Calculated properties

HSE gives Rb at the Sr position (Rb_{Sr}) in hexagonal SrCuP (No. 187) (on 1 of 8 sublattice sites) an electronic density of states near the Fermi level (within about 0.4 eV) of 0.124 states/eV per atom.
r²SCAN gives InGa3N2As2 (Pm) a lattice parameter a of 6.075 Å, a b lattice parameter of 3.660 Å and a cell length c of 6.386 Å.
HSE gives a neutral vacant Sn site (Va_{Sn}) (10-fold site) in orthorhombic AgSn₅ (No. 69) (Ag-rich limit, 24-atom supercell) (remark: doubtful: it includes the strain energy of another functional's geometry) a ΔEf of 0.36 eV.
r2SCAN+SOC predicts that monoclinic Ta₂Nb₉ (No. 12) has an electronic density of states near the Fermi level (within about 0.4 eV) of 1.364 states/eV per atom.